First-principles data

DFT-PBEsol run on AuSnInSe3 (space group Cmcm) (remark: without LO-TO splitting) finished: ω_max(Γ) = 223 cm^-1
DFT-PBEsol run on Pd3Se2 (space group Cmcm, orthorhombic) (remark: without LO-TO splitting) finished: ω_max(Γ) = 211 cm^-1
DFT-PBEsol run on Ni2Sn (space group P6_3/mmc, hexagonal) (remark: without LO-TO splitting) finished: ω_max(Γ) = 261 cm^-1
MEAM (force field) run on Co3Al4 (space group R3m) (remark: doubtful: it relaxed to a cell whose proportions differ from the given one's by over 8%; without LO-TO splitting) finished: ω_max(Γ) = 343 cm^-1
MACE-MPA-0 (machine-learned potential) run on TaNb3O8 (space group Immm) (remark: without LO-TO splitting) finished: ω_max(Γ) = 687 cm^-1
SevenNet-l3i5 (machine-learned potential) run on SrMgPdAg (space group R3m, rhombohedral) (remark: without LO-TO splitting) finished: ω_max(Γ) = 236 cm^-1
DFT (r2SCAN) run on Rh4Co (space group R-3m, rhombohedral) (remark: doubtful; without LO-TO splitting) finished: ω_max(Γ) = 262 cm^-1
MACE-MPA-0 (machine-learned potential) run on Ni2InSn2 (space group Pmmn, orthorhombic) (remark: without LO-TO splitting) finished: ω_max(Γ) = 181 cm^-1
MACE-MPA-0 (machine-learned potential) run on SrLa2P (space group R3m) (remark: without LO-TO splitting) finished: ω_max(Γ) = 254 cm^-1
PET-OMat-S (machine-learned potential) run on MnPt2Al (space group P4/mmm, tetragonal) (remark: not the ground state; without LO-TO splitting) finished: ω_max(Γ) = 334 cm^-1
DFT-PBEsol run on Sc4Au2CuGa (space group R-3m, rhombohedral) (remark: without LO-TO splitting) finished: ω_max(Γ) = 222 cm^-1
MACE-MPA-0 (machine-learned potential) run on HfZrN2 (space group P-6m2, hexagonal) (remark: without LO-TO splitting) finished: ω_max(Γ) = 605 cm^-1
PET-MAD-S 1.6 (machine-learned potential) run on Tl2TeCl2Br4 (space group C2/m, monoclinic) (remark: without LO-TO splitting) finished: ω_max(Γ) = 256 cm^-1
MACE-MPA-0 (machine-learned potential) run on Zr2AgAl (space group I4/mmm) (remark: without LO-TO splitting) finished: ω_max(Γ) = 261 cm^-1
DFT-PBEsol run on TaNb5Mo6 (space group Immm, orthorhombic) (remark: without LO-TO splitting) finished: ω_max(Γ) = 256 cm^-1
DFT-PBEsol run on MnCoAlB2 (space group Amm2, orthorhombic) (remark: without LO-TO splitting) finished: ω_max(Γ) = 900 cm^-1